Calculated properties

At the hybrid DFT (HSE06) level, interstitial H near the interface of Si4O5N2 on Si(001) (0.5 Å into the Si from interface 2, bonded to 1 N at charge +1, bonded to 1 Si at charge -1) (remark: one site in one model; one charge is only metastable; its depth differs with its charge; this method missed its lab check) shows a transition level above valence band of Si (+1/0) of 1.51 eV, a transition level below conduction band of Si (+1/0) of -0.38 eV, a transition level above valence band of amorphous Si4O5N2 (+1/0) of 3.72 eV and a transition level below conduction band of amorphous Si4O5N2 (+1/0) of 2.28 eV.